First-principles data

## TiWPtCu (space group Pm)
EV93 results
mean density of states in a window of roughly ±0.2 eV centred on E_F: 0.635 states/eV per atom

## MoAg4 (space group I4/mmm), on the lattice of MoPt4
vdW-DF-cx results
remark: doubtful
mean density of states in a window of roughly ±0.2 eV centred on E_F: 0.408 states/eV per atom

## ZnCu₂Mn (space group P4/mmm, no. 123)
DFT (PBEsol) results
magnetic moment: 0.00 Bohr magnetons per atom

## half-Heusler TiPtGe (space group F-43m)
HSE06 hybrid DFT results
remark: doubtful: the result may have an error that comes from the set-up or the analysis
average electron effective mass: 0.82 mₑ

## PbCu₆ (space group R-3m, no. 166)
r2SCAN meta-GGA results
calculated density: 10.04 g/cm³
mean nearest-neighbour (NN) spacing: 2.461 Å
unit-cell edge length a: 4.109 Å
length of lattice vector c: 19.97 Å
average distance from the Pb site to its 8 nearest neighbors: 2.781 Å

## InScY₂N₄ (space group C2, no. 5)
vdW-DF3-opt1 results
remark: doubtful: it includes the strain energy of another functional's geometry
relative energy E_rel (reference: Pmmm ordering): -15.73 meV/atom

## SnPtHf₆ (space group P-3, no. 147), +3% equibiaxial strain in (0001)
PET-OMat-S (machine-learned potential) results
volume: 21.5 Å³ per atom

## Ba3Ga3Si2SbO14 (space group P321)
DFT (PBEsol) results
average electron effective mass: 0.44 mₑ

## ZnRb₂GeSe₄ (space group P4/nbm, no. 125)
PET-OMAD-S (machine-learned potential) results
transverse sound velocity v_t of the polycrystalline aggregate: 1.809 km/s
θ_D from the mean sound velocity: 198.2 K

## Au4CoSn2S7 (space group C2)
ωB97X results
remark: not the ground state
magnetic moment: 0.21 Bohr magnetons per atom

## AlSb (space group Pa-3, no. 205)
WC results
empirically estimated Vickers hardness: 4.660 GPa
aggregate compressional wave velocity V_P: 4.564 km/s
transverse sound velocity v_t of the polycrystalline aggregate: 2.592 km/s
θ_D from the mean sound velocity: 286.4 K
experiment: AlSb (F-43m): longitudinal speed of sound 4.91 km/s, transverse speed of sound 2.84 km/s; AlSb (zincblende, F-43m): Knoop hardness 413 kgf/mm² (300 K), Debye temperature 292 K (300 K)

## Na4Al4As3P (space group P1)
PET-OMAD-S (machine-learned potential) results
volume: 22.7 Å³ per atom